Computed values

4H-SiC in P63mc, vanadium (V, which isn't a vacancy) on Si's site, 4H polytype, charge -1, spin 1, on the quasi-cubic site of Si, about C3v symmetry, nucleus: V with 4 C at 2.02 to 2.06 Å, part of the defect and with the most spin by r2SCAN on HSE06 geometries (remark: not checked against measurements) -> eQV_zz/h (⁵¹V) -0.89 MHz
(101)-oriented alpha-cristobalite SiO2 with 4.9 Q3 Si-OH surface sites per nm², band of the symmetric C-H stretch of CH3 bonded to Hf (one mode per cell) at the reacting site after the step O-H* + Hf(MeCp)2Me(OMe) → O-Hf(MeCp)2Me* + MeOH, 1.6 nm² supercell by PBEsol (remark: the product may have lower forms) -> average length of the stretching bonds 1.107 Å
ZrN (zirconium(III) nitride) in Fm-3m, beryllium substituting for nitrogen by PBEsol on r2SCAN geometries (remark: not checked against measurements) -> dissolution energy of Be with bulk Be and N2 as reference states 5.07 eV
aqueous SiF2-NH in the ring SiF2NH(SiH2NH)3, prior to attack on the bond marked by the dash by ωB97M-V/SMD//B3LYP-D4 -> Si–N(leaving group) Wiberg bond index 0.81, charge of the central Si in Knizia's intrinsic atomic orbital scheme 1.96 e, intrinsic atomic orbital (IAO) charge of the departing nitrogen -1.21 e, E_HOMO -9.672 eV, lowest unoccupied MO energy (orbital may be spatially diffuse) 0.841 eV
bare GaAs(110) slab, etch step (*As)2(*AsH)GaBr → the surface without it + GaBr(g) (GaBr leaving; once the site has reacted with 1 HBr), 1.35 nm² supercell by r2SCAN+rVV10 (remark: not checked against measurements; a spin crossing wasn't calculated; it's only for a move to another site; the saddle may be that of another motion) -> ΔE_overall (maximum of later-state minus earlier-state energy, incl. desorption) 2.91 eV
one Pd atom on free-standing monolayer 1H-MoS2 with two S vacancies, one in each face and as close as they can be, at 4% biaxial tension, where it lands, in a periodic sheet of 79 atoms by r2SCAN+rVV10 -> highest occupied molecular orbital (HOMO) energy with respect to the vacuum on the atom's side of the sheet -5.72 eV, lowest unoccupied molecular orbital (LUMO) energy with respect to the vacuum on the atom's side of the sheet -5.01 eV
rhombohedral LaAlO3 in R-3c, N on O's site, net spin 0 μB at charge +3 and 1 μB at charge +2, in a metastable form at charge +2 by HISS (remark: it has rearranged away from the named sites; one charge is never the lowest (negative U); from an extrapolated curve; such values missed their lab check) -> lattice relaxation energy in charge state +2, starting from the relaxed structure of charge state +3 1.37 eV, HR factor, q = +2, starting at the q = +3 geometry 39
a-InGaZnO (In:Ga:Zn = 2:3:1), Ga atom (neighbours O at 1.86, 1.89, 1.93 and 2.17 Å; H at 1.65 Å; nearest metal Ga at 3.16 Å; 1.65 Å from the defect) at an O vacancy holding one H (charge 0; as H on metal; the missing O was bonded to 2 In and 2 Ga; nearest metals Ga at 2.0 Å, Ga at 2.0 Å, In at 2.5 Å, In at 2.5 Å and In at 3.5 Å) by LAK on r2SCAN geometries (remark: not checked against measurements; a learned potential made the glass; the isotropic part lacks core polarization; this form is never the stable one in HSE06) -> A_iso(⁶⁹Ga) 290 MHz, ⁶⁹Ga principal hyperfine coupling (smallest in magnitude) 276 MHz, ⁶⁹Ga hyperfine tensor eigenvalue of second-largest magnitude 277 MHz, ⁶⁹Ga hyperfine tensor eigenvalue of greatest magnitude 318 MHz
amorphous InGaZnO4 (cooled at 3 K/ps), O atom (bonded to 1 In, 1 Ga and 2 Zn; 2.81 Å from the defect) at an O vacancy (charge +2; the missing O was bonded to 1 Ga and 2 Zn; nearest metals Zn at 2.2 Å, Ga at 2.7 Å, Zn at 2.8 Å, Zn at 3.0 Å and Ga at 3.5 Å) by r²SCAN (remark: such values missed their lab check; a learned potential made the glass; includes a lasting rearrangement of the glass) -> C_Q(¹⁷O) 4.15 MHz, EFG asymmetry parameter η 0.56
surface reaction Al(CH2CHCH2)I2_ads → AlI2_ads + CH2CHCH2_ads on NiAl(100), Al termination by rev-vdW-DF2 (remark: this method puts whole depositions too far uphill; an adsorbate has partly split) -> reaction energy with each species adsorbed separately -0.32 eV
GaAl7N8 in Cm, niobium substituting for gallium, chemically ordered alloy by r²SCAN (remark: the spin is unsure) -> local magnetic moment on the Nb atom in charge state -1, within its PAW sphere 1.62 Bohr magnetons
NH2- and NH-containing a-Si3N4 in a rearranged atomic configuration, recoil ejection of Si(NH2) from the surface, centre-of-mass kick of 15.18 eV on Si(NH2) along the outward normal, anchored by 3 Si-N bonds, Si 2.25 Å under the highest atom, 1.16 nm² cell, 0 K, one trajectory, fragment defined as the kicked atoms plus attached ligands, excluding any that came off by r2SCAN molecular dynamics (remark: a learned potential made the glass) -> total on-site magnetic moment of the departing fragment's atoms at 132.42 fs 0.34 Bohr magnetons, total on-site magnetic moment of the departing fragment's atoms at 186.79 fs 0.13 Bohr magnetons
C dangling bond with three Si neighbors and an added F atom near the polar 4H-SiC/SiO2 interface in model 3, 0.9 Å inside 4H-SiC from interface 2, SiO2/4H-SiC on the (000-1) C face by r²SCAN (remark: one site in one model; the site was built around H, so may be tight; a lower structure may be missing; not checked against measurements) -> binding energy (positive if bound) relative to interstitial F 7.1 Å into the 4H-SiC, Fermi level at the VBM of 4H-SiC 3.75 eV, binding energy of F (positive for bound) referenced to the F interstitial 7.1 Å deep in 4H-SiC, EF at midgap of 4H-SiC 3.55 eV, energy to release F into an interstitial site 7.1 Å into 4H-SiC, Fermi level at the 4H-SiC conduction-band minimum 1.22 eV
decomposition of SiHCl3* to SiCl3* + H* over silicon-terminated TaSi2(10-12) with preadsorbed iodine (6.5 atoms/nm²), 1.53 nm² surface supercell by optB88-vdW//rev-vdW-DF2 (remark: the same calculation in rev-vdW-DF2 missed its lab check on clean surfaces' barriers; the surface itself rearranges; an adsorbed state may be short-lived; the barrier may be too high, as the path starts above the reactants' lowest state; the layer rearranges into a higher form than its reference, and a lower one may exist; the search may have missed a lower arrangement of the layer) -> activation barrier relative to the adsorbed reactant 3.16 eV
bare Ti(0001) surface, ordered monolayer of the amine C10H6F17N (R-NH2 → RNH2*, R = 1H,1H,2H,2H-perfluorodecyl) by optB88-vdW on rev-vdW-DF2 geometries (remark: this kind of calculation missed its lab check; r2SCAN+rVV10's magnetism here may be an artefact; at one density or more, without spin, though the layer may be magnetic) -> SAM packing density with the lowest energy per adsorbate (2.25 vs 2.69 vs 3.37) 2.69 molecules/nm²
Be (beryllium) in P6_3/mmc, under [10-10] uniaxial tensile stress by r²SCAN -> minimum phonon frequency over q-points commensurate with a small supercell at a tensile strain of 17.5% (excluding acoustic modes at Γ, imaginary given as negative) 2.97 THz